DFT results

In the lab, unstrained Ni3Fe (Cu3Au type, Pm-3m) shows a saturation moment per atom of 1.2 μB (ordered, approximate). When L12 Ni3Fe (Pm-3m) (-4.5% biaxial strain in the (001) plane, other dimensions held) is calculated with PBE, the net magnetic moment is 1.2 μB per atom.

We ran LDA on the manganese rhodium cobalt germanide Mn₂RhCoGe₂ (P-6m2, no. 187) and found that its net magnetic moment is 0.9 μB per atom.

We ran PBEsol on intermetallic IrCo (R-3m, no. 166) (+1.2% strain applied along the [0001] axis) and found that its net magnetic moment is 0.0 μB per atom.

We ran r2SCAN+D4 on GdBi (Fm-3m) (+1.6% biaxial strain in the (111) plane, other dimensions held) and found that its net magnetic moment is 3.5 μB per atom.

We ran r2SCAN on the cobalt magnesium oxide CoMg₃O₄ (Pm, no. 6) and found that its net magnetic moment is 0.0 μB per atom.

When the sodium lithium vanadium oxide NaLiVO₂ (Cm, no. 8) (+1.5% [010] uniaxial strain, lateral dimensions fixed) is calculated with PBE, the net magnetic moment is 0.0 μB per atom.

We ran PBE+U on the strontium cobalt molybdenum oxide Sr₄CoMoO₈ (Cmmm, no. 65) and found that its net magnetic moment is 0.0 μB per atom.

When calcium iron arsenide (CaFe₂As₂) (I4/mmm, no. 139) (lattice fixed to that of BaFe₂As₂) is calculated with PBE, the net magnetic moment is 1.0 μB per atom.

We ran PBE+U on GdAuAl (Pnma) and found that its net magnetic moment is 2.4 μB per atom.

When a sheet of MnI2 is calculated with LDA+U, the net magnetic moment is 1.7 μB per atom.

We ran PBE+U on the strontium chromium indium oxide Sr₃Cr₂InO₈ (Pmm2, no. 25) and found that its net magnetic moment is 0.0 μB per atom.

When Ni3Al (Pm-3m) is measured, the saturation moment per atom is 0.0563 μB (magnetization measurement). When gamma′-trinickel aluminide is calculated with PBE, the net magnetic moment is 0.1 μB per atom.